DFT results

cyclo[CCHCH2CH(O)CHCH]* + * → cyclo[CCHCHCH(O)CHCH]* + H* over Ru(10-15) / harmonic transition-state theory on r²SCAN+rVV10//rev-vdW-DF2 (remark: the same calculation in rev-vdW-DF2 missed its lab check on barriers) / log10 k_fwd (s⁻¹) at 200 °C 8.2 / log10 k_fwd (s⁻¹) at 300 °C 9.1 / log10 k_fwd (s⁻¹) at 400 °C 9.7 / log10 of the reverse reaction rate per site in s⁻¹ at unit coverages and 300 °C 2.9
zincblende GeSi, iron dopant on a germanium site (Fe_Ge) / HSE06 (remark: this method missed its lab check on levels) / ZPL energy for hole capture by the -1 charge state 0.65 eV / reorganisation energy λ for hole capture by a centre of charge -1 0.07 eV / photoluminescence peak energy for radiative recombination of a valence-band hole with the defect in charge state -1 0.58 eV / FWHM at 300 K of the luminescence from hole capture by a centre of charge -1 0.14 eV
bare monoclinic HfO2(001), ordered monolayer of the phosphonic acid C11H25O4P (R-PO(OH)2 → RPO3H* + H*, R = 11-hydroxyundecyl, H* on a surface anion), 2.53 molecules per nm², 2 per cell / optB88-vdW on rev-vdW-DF2 geometries (remark: not checked against measurements; protons moved, so the layer isn't quite the equation's product; includes a rearrangement of the surface) / average reaction energy per adsorbate (uncoated surface and gas as reference, negative = favourable) -5.05 eV
solid Sc(C5HMe4)2(allyl) (C5HMe4 has SMILES Cc1c(C)c(C)[cH-]c1C), molecular solid, P21/c, 4 f.u. per primitive cell / rev-vdW-DF2 / mean bond length ⟨d(Sc–C)⟩ 2.498 Å / closest intermolecular C···H contact 2.73 Å / smallest intermolecular H–H separation 2.21 Å / smallest intermolecular C–C separation 3.54 Å